| crystal | symmetry | system | functional | remark | result | measured |
|---|---|---|---|---|---|---|
| BiGa2Sb(11-20) surface | R3m, rhombohedral | 8.9 Å film | PBEsol | - | ionization energy 4.31 eV | - |
| HfSi6Ta2 | C222, orthorhombic | - | WC | doubtful: it includes the strain energy of another functional's geometry | formation energy -0.58 eV per atom | - |
| MnP-type platinum monosilicide(1 0 0) surface | - | 5.6 Å film | r2SCAN | - | calculated band gap 0.00 eV | bulk PtSi (B31, Pnma): band gap = 0 eV (a metal, no gap) |
| CuZn(10-10) surface | R-3m, rhombohedral | 3.8 Å film | WC | doubtful | density of states within about 0.2 eV of the Fermi level 0.342 states/eV per atom | - |
| NbS2Te2W | P-6m2, hexagonal | point defect Fe_{W}, 1 in 4 | rev-vdW-DF2 | - | lattice constant a 3.410 Å; lattice constant c 12.77 Å; mean distance from the doped site to its 6 nearest neighbours 2.625 Å; change in volume per atom -2.321 % | - |
| ordered As2S1.5Se1.5 | - | neutral point defect V_{S} (site 2 of 3) in a sheet, 30-atom cell, from the pure elements | PBE | - | formation energy 1.02 eV | - |
| beta-trisilicon tetranitride | P63/m, hexagonal | point defect C_{N} (site 1 of 2), 1 in 16 | HSE06@PBE | - | calculated widest gap near the Fermi level 2.424 eV; calculated gap between filled and empty levels 1.717 eV; net spin moment of the cell 1 μB; largest spin moment on one atom 0.228 μB | undoped Si3N4 (amorphous): band gap = 5.0 eV (approximate value) |
| Ge3Si4 | Cm, monoclinic | neutral point defect V_{Si} (site 5 of 8), 42-atom cell, Si-rich | RPBE | doubtful: it includes the strain energy of another functional's geometry | formation energy 2.38 eV | - |
| ordered Ba0.5Sr0.5FCl | Imma, orthorhombic | - | r2SCAN+rVV10 | doubtful: it includes the strain energy of another functional's geometry | formation energy -3.67 eV per atom | - |
| GePdPtSi | Pm, monoclinic | - | PET-MAD-S 1.6 (machine-learned potential) | - | bulk modulus 149 GPa | - |
| ordered Sn0.75Si0.25 | P3m1, trigonal | - | PBEsol | - | density of states within about 0.4 eV of the Fermi level 0.151 states/eV per atom | - |
| ordered ZrBr2.5Cl1.5 | P1, triclinic | - | HSE06@PBE | - | calculated band gap 4.21 eV | - |